crystal  space group  system  theory  E_vac − EF [eV]  expt.
HgPb2Sn  Cm  (010) surface, 6.8 Å film  DFT-PBEsol  3.8  -
Ta2NbGe6  C222  (001) surface, 6.7 Å film  PW91  4.3  -
(100) orthorhombic Sc3RuC4 surface  Immm, no. 71  6.6 Å thick layer  DFT-PBEsol  3.5  -
(110) tetragonal Ti2NbN3 surface  I4/mmm, no. 139  8.6 Å thick layer  DFT-PBEsol  3.0  -
(11-20) hexagonal RuRh surface  P-6m2, no. 187  8.1 Å thick layer  DFT-PBEsol  4.6  -
(110) tetragonal SnP surface  -  8.1 Å thick layer  PBEsol+D3  4.4  -
Cu3Al  Pmmn  (100) surface, 6.4 Å film  DFT-PBE  4.8  -
(100) monoclinic NbWSi4 surface  C2/m, no. 12  16.0 Å thick layer  DFT-r2SCAN  4.4  -
(001) zeta-Fe2N-type W2C surface  -  7.8 Å thick layer  AM05  3.4  W2C (phase not stated): work function = 3.8 eV
(110) CsCl-type TiZn surface  -  6.6 Å thick layer  optB88-vdW  4.5  -
(110) tetragonal CuAl3 surface  P4/mmm, no. 123  9.8 Å thick layer  DFT-PBEsol  4.5  -
ordered Hf0.5Zr0.5Se0.75S0.25Te  -  2D form  DFT-PBEsol  5.0  -
(11-20) trigonal TiMo3C2N2 surface  P-3m1, no. 164  7.1 Å thick layer  DFT (LDA)  4.2  -
(10-10) hexagonal HfN surface  P63/mmc, no. 194  5.5 Å thick layer  DFT-PBE  3.8  HfN (Fm-3m): work function = 3.7 eV
Cu3Sb  -  (100) thin film, approx. thickness 9 Å, Li instead of the outermost Cu  DFT-HSE06  4.0  -
(11-20) rhombohedral SbTiO3 surface  R3m, no. 160  8.5 Å thick layer  DFT-PBEsol  3.3  -